We ran harmonic transition-state theory on r²SCAN+rVV10//rev-vdW-DF2 on the reaction Ir(cod)(Cp)* → Ir(cyclo[CCH2CH2CHCHCH2CH2CH])(Cp)* + H* on Ir(211) (cod: 1,5-cyclooctadiene) (remark: the same calculation in rev-vdW-DF2 missed its lab check on barriers) and found that its log10 of the forward rate constant in s⁻¹ (200 °C) is 10.3, its log10 of the forward rate constant in s⁻¹ (300 °C) is 10.7, its log10 of the forward rate constant in s⁻¹ (400 °C) is 11.0, its log10 of the backward rate constant in s⁻¹ (300 °C, per site at unit coverages) is -21.0 and its log10 of the reaction probability per collision from the gas (300 °C) is 0.0. We ran r2SCAN on an O atom (bonded to 2 In and 1 Zn at 1.93 to 2.13 Å) in amorphous In-Zn oxide (In:Zn = 1:1) (defect-free, quenched sample 3) (remark: such values missed their lab check; a learned potential made the glass) and found that its quadrupole coupling C_Q of ¹⁷O is 5.27 MHz and its field-gradient asymmetry η is 0.62. When the gas-phase ion-pair formation e⁻ + Hf(NMe2)2(OH) → Hf(NMe2)(OH)⁺ + NMe2⁻ + e⁻ is calculated with PBE0-D3(BJ)//ωB97X-D3(BJ) (remark: not checked against measurements), the thermochemical threshold energy at 0 K is 9.27 eV. When Cu/Ru(0001) (single adatom, 1.5% biaxial tensile strain) is calculated with r²SCAN+rVV10 (remark: this method missed its lab check on metal adatoms), the adsorption energy from the free atom (negative if bound) is -3.673 eV. We ran r²SCAN-D4//ωB97X-D3(BJ) on gaseous Ta(NEt2) (name: (diethylamido)tantalum) (remark: not checked against measurements) and found that its vertical electron affinity is 0.17 eV, its adiabatic electron affinity is 0.22 eV and its anion vertical detachment energy is 0.30 eV. We ran r2SCAN on a neutral vacancy on the N sublattice in TiN in Fm$\bar{3}$m, No. 225 (Δμ_N = 0 relative to the pure element) (remark: not checked against measurements) and found that its defect formation energy is 3.05 eV. We ran HSE06 (relaxed in HSE06) on O-site N in amorphous In-Ga mixed oxide ([In]:[Ga] = 1:1) (O site originally coordinated by two Ga (1.88, 1.93 Å) and one In (2.17 Å), Fermi level at the CBM, referenced to ½N$_{2}$ and ½O$_{2}$) (remark: a learned potential made the glass; not checked against measurements, and a related check on crystals missed; one site in one model) and found that its formation energy (charge +1) is 5.38 eV, its formation energy (charge 0) is 4.97 eV and its formation energy (charge -1) is 4.09 eV. When substitutional Te in Si (charge state +1, 1 unpaired electron, free-carrier scattering neglected) is calculated with PBEsol (partly with r²SCAN force constants) + T-matrix and Boltzmann transport (remark: the same calculation in r2SCAN missed its lab check on dopants that give free carriers; leaves out scattering by the defect's spin or reorientation; rough, as it's largely extrapolated to long waves; from a small supercell, whose images affect the defect strongly; sensitive to a small gap between the defect's levels), the lattice thermal conductivity at 300 K (1e21 defects/cm³) is 18.2 W/(m K). When the etch step (*Ge)3GeH + H2O(g) → (*Ge)2GeH(OH) + *GeH (H2O breaking the Ge-Ge back bond) on Ge(111), with one H on each top Ge atom (1.25 nm² cell) is calculated with r²SCAN+rVV10, the change in the cell's outward dipole (at the transition state, from the surface before the step) is 0.10 e Å, the Hirshfeld charge of the reacting O atom (at the transition state) is -0.20 e, the Hirshfeld charge of the reacting H atom (at the transition state) is 0.01 e and the change in the cell's outward dipole (with the products adsorbed, from the surface before the step) is 0.11 e Å. When the Mo(111) slab with a single Ru-for-Mo substitution at 2.5 Å depth is calculated with rev-vdW-DF2, the height of Ru above the clean surface's top atoms is -2.48 Å, the displacement of Ru from the lattice site is 0.03 Å, the distance from Ru to the nearest Mo is 2.43 Å, the Bader charge of Ru is -0.65 e and the largest displacement of a host atom is 0.05 Å. When a freestanding (110)-oriented tetragonal HfO$_{2}$ (P42/nmc) thin film with a thickness of 2 cation layers (indexed with a = 3.6 Å, b = 3.6 Å, c = 5.2 Å, 2 × (O → 2 F) per 26 Å² surface cell on each side) is calculated with one-shot HSE06 on r²SCAN+rVV10 orbitals and geometries (remark: not checked against measurements; the film left that phase as it relaxed, and what it became depends on the search), the excess energy per surface area (mean of both faces, relative to the crystal and free HF and H2O at 0 K) is -1.544 J/m² and the energy relative to the bulk monoclinic (P21/c) phase and free HF and H2O at 0 K is -1097.2 meV per cation. When scission of surface-bound CNC(CH2)NC into surface-bound CNCNC and CH2 on Ni(111) is calculated with RPBE//rev-vdW-DF2, the activation barrier from the adsorbed reactant is 2.48 eV. We ran r2SCAN on an extra Cu atom in hydrogenated amorphous silicon nitride (SiN:H) with 20% H (charge -1, mean over cells' lowest sites) (remark: the glass is a bond-switching model; the guest binds to a flaw of the glass in some cells) and found that its Bader charge of Cu is 0.33 e and its net spin moment is 0 μB. We ran ωB97X-D3(BJ) on the complex of RhCl2I with AlClI2 formed when RhCl3 and AlI3 exchange ligands in the gas phase (total electron spin 0) and found that its Rh-Al distance (additional bond between the two reactants) is 2.70 Å, its Rh-Al Mayer bond order (additional bond between the two reactants) is 0.13, its Rh-I distance (additional bond between the two reactants) is 2.51 Å, its Rh-I Mayer bond order (additional bond between the two reactants) is 1.00, its Cl-Al distance (additional bond between the two reactants) is 2.17 Å and its Cl-Al Mayer bond order (additional bond between the two reactants) is 0.84. We ran PBEsol on rescaled r²SCAN geometries on a free-standing [100] nanowire (d = 1.15 nm) of RhSi in P2$_{1}$3, No. 198 (38 atoms/cell, cell formula Rh$_{19}$Si$_{19}$, 300 K, I ∥ wire axis) (remark: not checked against measurements) and found that its ballistic conductance (Fermi level shifted by -0.2 eV) is 3.85 G₀, its ballistic conductance (Fermi level shifted by -0.1 eV) is 3.73 G₀, its ballistic conductance (Fermi level shifted by +0.1 eV) is 3.31 G₀ and its ballistic conductance (Fermi level shifted by +0.2 eV) is 3.87 G₀. When the Σ11 (77-1)/(-5-57)[1-10] asymmetric tilt grain boundary in fcc Ag is calculated with r2SCAN (remark: this method missed its lab check; a lower structure may exist), the grain boundary energy is 0.441 J/m² and the excess volume per area is 0.28 Å.